First-principles data

N12 run on Al2 Ga4 N3 P3 (space group R3, #146) finished: computed gap between the highest occupied and lowest unoccupied levels = 0.000 eV
HSE run on Ti2Zr2MoC5 (space group R3m), neutral Zr-on-Ti antisite (site 2 of 2), 40-atom cell finished: density of states N(E) averaged over approximately EF ± 0.4 eV = 0.169 states/eV per atom
r²SCAN+SOC run on Sc3HfC2Sb2 (space group P3m1), Ti substituting for Sc (site 2 of 3), 1 in 12 finished: density of states N(E) averaged over approximately EF ± 0.4 eV = 0.450 states/eV per atom
r²SCAN run on As2 Pt1 Rb2(100) surface (space group Cmcm, #63), film 6.6 angstroms in thickness finished: γ_surf = 0.2 J/m^2